Formula	Symmetry	System	Functional	Remark	Result
AgZn₂InTe₄	#121	-	DD-r2SCANH with spin-orbit coupling	-	excess of the least direct gap over the band gap by DD-r2SCANH 0.00 eV
Rh₂Ag	#164	-	r2SCAN meta-GGA	-	product of λ and the phonons' mean square energy in r2SCAN, with any correction for spin-orbit coupling 121 meV²; logarithmic mean energy of the phonons that couple in r2SCAN, with any correction for spin-orbit coupling 17.8 meV
La₃CS₂	#70	-	r2SCAN meta-GGA	-	net magnetic moment 0.00 μB/atom
Na2PdC2	P-3m1	-	HSE06 hybrid DFT	-	formation energy -0.02 eV/atom
Ca₂ZnAsN	#11	-	HSE06+D3	-	calculated least direct gap 1.87 eV; density 4.18 g/cm³; energy above competing phases -20 meV/atom
antiperovskite La₃AlN(211)	-	-	r2SCAN meta-GGA	-	surface energy 1.02 J/m2
Y₆MnSi₂S₁₄	#143	-	Boltzmann equation in r2SCAN	-	share of the lattice thermal conductivity that is tunnelling between modes at 300 K by the Boltzmann equation in r2SCAN 13.74 %; mean width of the phonons, as a share of their frequency, in r2SCAN at 300 K 2.0 %
CuS2	Pnnm	-	r2SCAN+rVV10, for the best-conducting or the mean polarisation	-	energy of the lowest plasmon for the best-conducting or the mean polarisation 2.12 eV
K₃LiIrO₄	#15	-	Meep, on r2SCAN with the gap of HSE06	-	wire-grid extinction ratio at 365 nm 0.8 dB; wire-grid transmittance at 365 nm 93 %
Hf₄C₃N	#166	-	the Boltzmann equation for a metal (on r2SCAN's electron-phonon coupling, with PBEsol's spin-orbit correction)	-	mean free path of electrons at 300 K in r2SCAN, with any correction for spin-orbit coupling 16.1 nm; phonon-limited resistivity at 300 K 13.48 μΩ cm; resistivity at 300 K of a square wire 8 nm wide in r2SCAN, with any correction for spin-orbit coupling 32.5 μΩ cm; Drude lifetime of the electrons at 300 K in r2SCAN, with any correction for spin-orbit coupling 16.7 fs; ratio of the highest to the lowest resistivity by direction in r2SCAN, with any correction for spin-orbit coupling 1.92; phonon-limited resistivity at 300 K along the best direction in r2SCAN, with any correction for spin-orbit coupling 11.33 μΩ cm
In₃AlP₄	#215	-	phonons at Γ and the response to a field (r2SCAN+rVV10)	-	static permittivity, as AMSET was given it 11.6; polar phonon's effective energy 43 meV
BaSn₃S₄(110)	#6	-	r2SCAN+rVV10	-	surface energy 0.47 J/m2
ErTeI	#59	-	HSE06 hybrid DFT	4f levels left out	calculated band gap 1.99 eV
α-Cu3V2O8	P-1	gap: own, wavelength: 193, period: 100, width: 30, height: 150	r2SCAN+U, with independent particles	-	film's refractive index n at 193 nm 1.98; film's extinction coefficient k at 193 nm 1.28
CaRh6B4	P6/mmm	-	r2SCAN meta-GGA	-	density 7.66 g/cm³; energy above competing phases 68 meV/atom; cohesive energy 5.87 eV/atom; states at Fermi level 0.29 per eV per atom
NiGaCrO₄(110)	#91	-	r2SCAN+U	-	surface energy 1.75 J/m2